First-principles data

| compound | symmetry | system | functional | remark | result |
|---|---|---|---|---|---|
| intermetallic LaPdGa6 | P4/mmm | r2SCAN lattice parameters and atomic positions | LAK | - | Sharvin conductance per unit area through the (001) plane 0.264 ×10¹⁵ S/m²; Sharvin conductance per unit area through the (100) plane 0.472 ×10¹⁵ S/m²; Sharvin conductance per unit area through the (110) plane 0.445 ×10¹⁵ S/m²; Sharvin conductance per unit area through the (101) plane 0.444 ×10¹⁵ S/m²; Sharvin conductance per unit area through the (111) plane 0.431 ×10¹⁵ S/m² |
| hafnium antimonide HfSb | Cmcm | r2SCAN-relaxed structure, a < b < c | HSE06 hybrid DFT | - | Sharvin conductance per unit area through the (111) plane 0.272 ×10¹⁵ S/m² |
| hafnium palladium silicide HfPdSi | Pnma | r2SCAN-optimized geometry with lattice parameters b < a < c | HSE06 hybrid DFT | its Fermi surface is small, so slight doping could change this greatly | Sharvin conductance per unit area through the (001) plane 0.0338 ×10¹⁵ S/m²; Sharvin conductance per unit area through the (100) plane 0.0378 ×10¹⁵ S/m²; Sharvin conductance per unit area through the (010) plane 0.0516 ×10¹⁵ S/m²; Sharvin conductance per unit area through the (110) plane 0.0497 ×10¹⁵ S/m²; Sharvin conductance per unit area through the (101) plane 0.0357 ×10¹⁵ S/m²; Sharvin conductance per unit area through the (011) plane 0.0486 ×10¹⁵ S/m² |
| nickel(II) telluride | R-3m | r2SCAN lattice parameters and atomic positions | HSE06 hybrid DFT | without dispersion, so weakly bound layers or chains may lie too far apart | Sharvin conductance per unit area through the (0001) plane 0.500 ×10¹⁵ S/m²; Sharvin conductance per unit area through the (10-10) plane 0.695 ×10¹⁵ S/m²; Sharvin conductance per unit area through the (11-20) plane 0.682 ×10¹⁵ S/m²; Sharvin conductance per unit area through the (10-11) plane 0.687 ×10¹⁵ S/m² |
| Heusler Cu2ScAl | - | - | LAK | not checked against measurements | Sharvin conductance per unit area through the (001) plane 0.548 ×10¹⁵ S/m²; Sharvin conductance per unit area through the (110) plane 0.573 ×10¹⁵ S/m²; Sharvin conductance per unit area through the (111) plane 0.611 ×10¹⁵ S/m²; average Sharvin conductance per unit area over all plane orientations 0.582 ×10¹⁵ S/m² |
| molybdenum nickel phosphide MoNiP | P-62m | r2SCAN lattice parameters and atomic positions | HSE06 hybrid DFT | - | Sharvin conductance per unit area through the (0001) plane 0.420 ×10¹⁵ S/m²; Sharvin conductance per unit area through the (10-10) plane 0.450 ×10¹⁵ S/m²; Sharvin conductance per unit area through the (11-20) plane 0.450 ×10¹⁵ S/m²; Sharvin conductance per unit area through the (10-11) plane 0.440 ×10¹⁵ S/m² |
| YCo2B2 | I4/mmm | - | LAK | not checked against measurements | Sharvin conductance per unit area through the (001) plane 0.664 ×10¹⁵ S/m²; Sharvin conductance per unit area through the (100) plane 0.443 ×10¹⁵ S/m²; Sharvin conductance per unit area through the (110) plane 0.490 ×10¹⁵ S/m²; Sharvin conductance per unit area through the (101) plane 0.489 ×10¹⁵ S/m²; Sharvin conductance per unit area through the (111) plane 0.496 ×10¹⁵ S/m²; average Sharvin conductance per unit area over all plane orientations 0.529 ×10¹⁵ S/m² |
| Ti2GeC MAX phase | P63/mmc | r2SCAN lattice parameters and atomic positions | r2SCAN + SOC | - | Sharvin conductance per unit area through the (0001) plane 0.458 ×10¹⁵ S/m²; Sharvin conductance per unit area through the (10-10) plane 0.609 ×10¹⁵ S/m²; Sharvin conductance per unit area through the (11-20) plane 0.613 ×10¹⁵ S/m²; Sharvin conductance per unit area through the (10-11) plane 0.616 ×10¹⁵ S/m² |
| beta1-NiZn | P4/mmm | r2SCAN structure | LAK | - | Sharvin conductance per unit area through the (001) plane 1.05 ×10¹⁵ S/m²; Sharvin conductance per unit area through the (100) plane 0.659 ×10¹⁵ S/m²; Sharvin conductance per unit area through the (110) plane 0.575 ×10¹⁵ S/m²; Sharvin conductance per unit area through the (101) plane 0.776 ×10¹⁵ S/m²; Sharvin conductance per unit area through the (111) plane 0.721 ×10¹⁵ S/m² |
| antiperovskite La3InC | - | r2SCAN lattice parameters and atomic positions | LAK | - | Sharvin conductance per unit area through the (001) plane 0.166 ×10¹⁵ S/m²; Sharvin conductance per unit area through the (110) plane 0.162 ×10¹⁵ S/m²; Sharvin conductance per unit area through the (111) plane 0.164 ×10¹⁵ S/m² |
| pararammelsbergite (nickel diarsenide) | - | r2SCAN-relaxed structure, a < b < c | LAK | - | Sharvin conductance per unit area through the (111) plane 0.104 ×10¹⁵ S/m² |
| chromium boride Cr5B3 | I4/mcm | r2SCAN lattice parameters and atomic positions | HSE06 hybrid DFT | - | Sharvin conductance per unit area through the (001) plane 0.852 ×10¹⁵ S/m²; Sharvin conductance per unit area through the (100) plane 0.757 ×10¹⁵ S/m²; Sharvin conductance per unit area through the (110) plane 0.765 ×10¹⁵ S/m²; Sharvin conductance per unit area through the (101) plane 0.805 ×10¹⁵ S/m²; Sharvin conductance per unit area through the (111) plane 0.788 ×10¹⁵ S/m² |